Calculated properties

At the r²SCAN+rVV10 level, the reaction O-Sn(NMe2)3* + H2O → O-Sn(NMe2)2(OH)* + HNMe2 (co-reactant's ligand exchange; following O-H* + Sn(NMe2)4 → O-Sn(NMe2)3* + HNMe2; the grafted Sn is bonded to two O of the surface) on hydroxylated m-HfO2(-111) with 2.3 terminal and 2.3 bridging OH groups per nm² (periodic surface cell, 1.31 nm²) shows a Sn–O distance for the bond formed in the reaction, in the product of 2.07 Å. According to r²SCAN+rVV10, the reaction O-Sn(NMe2)2(OH)* + H2O → O-Sn(NMe2)(OH)2* + HNMe2 (co-reactant's ligand exchange; following O-H* + Sn(NMe2)4 → O-Sn(NMe2)3* + HNMe2 and then O-Sn(NMe2)3* + H2O → O-Sn(NMe2)2(OH)* + HNMe2; the grafted Sn is bonded to one O of the surface) on (101) surface of α-cristobalite SiO2 with 4.9 Q³ silanols per nm² (slab area 1.63 nm² per cell) has a final length of the Sn-O bond formed in the reaction of 1.97 Å and a final length of the H-O bond formed in the reaction of 0.98 Å.